Calculated properties

## monoclinic Eu<sub>3</sub>PI<sub>3</sub> (space group Cc)
the free ion's multiplets results
300 K effective moment of the f-block ion in the free-ion limit: 7.9 μ_B

## trigonal Na<sub>2</sub>LiAlB<sub>2</sub>O<sub>6</sub> (space group P-3m1)
r²SCAN results
total magnetic moment per atom: 0.00 Bohr magnetons per atom

## orthorhombic BeSiN<sub>2</sub>
diffusion Monte Carlo on cohesion (with LDA's fixed nodes, against r2SCAN) results
cohesive energy correction ΔE<sub>coh</sub> from diffusion quantum Monte Carlo: -0.05 eV/atom

## rhombohedral Li<sub>3</sub>CN<sub>5</sub> (space group R3m)
r²SCAN results
E<sub>f</sub>: -0.44 eV/atom

## NdAl3C3 (space group R3m)
r2SCAN+rVV10 results
E<sub>f</sub>: -0.30 eV/atom

## monoclinic NbTiLaO<sub>6</sub> (space group C2)
PBE results
total magnetic moment per atom: 0.00 Bohr magnetons per atom

## delafossite CrCuO<sub>2</sub>
r2SCAN+rVV10 results
volumetric mass density: 5.72 g/cm3
energy above the convex hull of competing phases: -41 meV per atom
cohesive energy E<sub>c</sub>: 5.19 eV/atom

## LiCu5Si2 (space group P21/m)
r²SCAN results
V/N: 11.7 Å3/atom

## tetragonal InMgKSb<sub>2</sub> (space group I-4m2)
r2SCAN+rVV10, from the elastic constants results
polycrystalline longitudinal sound velocity: 2.93 km s⁻¹
shear-wave speed in the polycrystal: 1.51 km s⁻¹
Debye temperature θ<sub>D</sub> calculated from elastic constants: 146 K

## ZnInGaSe4 (space group I-4)
r2SCANh results
total magnetic moment per atom: 0.00 Bohr magnetons per atom

## hexagonal AlZr<sub>2</sub> (space group P-6m2)
r²SCAN results
total magnetic moment per atom: 0.72 Bohr magnetons per atom

## trigonal ordered Cs<sub>0.5</sub>Na<sub>0.5</sub>H (space group P3<sub>1</sub>21)
r²SCAN results
E<sub>f</sub>: -0.25 eV/atom

## tetragonal Zn<sub>2</sub>Au<sub>4</sub>Ca (space group I4/mmm)
r²SCAN results
E<sub>f</sub>: -0.50 eV/atom

## monoclinic PtOsNp (space group Cm)
PBE results
E<sub>f</sub>: -0.26 eV/atom

## rhombohedral YRbO<sub>2</sub> (space group R-3m)
GLLB-SC results
computed offset of the lowest direct bandgap above the fundamental bandgap with the GLLB-SC functional: 0.13 eV

## tetragonal CdAgTlSe<sub>2</sub> (space group I-4m2)
r2SCAN+rVV10 results
shear modulus: 11.9 GPa
Young's modulus: 32.3 GPa